{"compound": "LaAuSn", "space_group": "F-43m, No. 216", "system": "(1 1 0) facet, 4.9-Å-thick slab", "method": "DFT (PBEsol)", "calculated band gap E_g [eV]": 0.21}
{"compound": "Nb₃Sb₂Te₅", "space_group": "I-43m, No. 217", "system": "S_{Te} (4-fold site), 1 in every 20 substituted", "method": "r2SCAN+D3(BJ)-ATM", "substitution energy E_sub [eV]": -0.23}
{"compound": "Tl₄Ga₄S₆TeSe", "space_group": "Cm, No. 8", "method": "optB88-vdW", "remark": "doubtful", "reciprocal of the direction-averaged inverse hole effective mass [m_0]": 1.054}
{"compound": "MnCo₄Al₅", "space_group": "P4/mmm, No. 123", "system": "(1 1 0) facet, 8.0-Å-thick slab", "method": "r2SCAN meta-GGA", "remark": "doubtful", "specific surface energy [J/m²]": 2.19}
{"compound": "ScNi₂Si", "space_group": "P6₃/mmc, No. 194", "system": "Si_{Ni}×, 32-atom supercell", "method": "DFT (PBEsol)", "electronic density of states near the Fermi level (within about 0.4 eV) [states/eV per atom]": 0.463}
{"compound": "BaPdS₂", "space_group": "Cmcm, No. 63", "method": "r2SCAN meta-GGA", "average volume per atom [Å³ per atom]": 25.8}
{"compound": "NaTmS₂O₈", "space_group": "P2₁/m, No. 11", "method": "CHGNet 0.3.0 (machine-learned potential)", "average volume per atom [Å³ per atom]": 14.0}
{"compound": "BaSr₂CaS₄", "space_group": "Cmmm, No. 65", "method": "WC", "remark": "doubtful: it includes the strain energy of another functional's geometry", "enthalpy of mixing ΔH_mix from the Cmmm end members Sr₃CaS₄ and Ba₃CaS₄ [meV atom⁻¹]": -2.726}